Compound	Symmetry	Theory	Remark	ΔH_mix relative to Cd2SSe (P3m1) and Cd2STe (P3m1) [meV per atom]
Cd8S4Se3Te	P3m1	PBEsol+D3(BJ)	doubtful: it includes the strain energy of another functional's geometry	1.215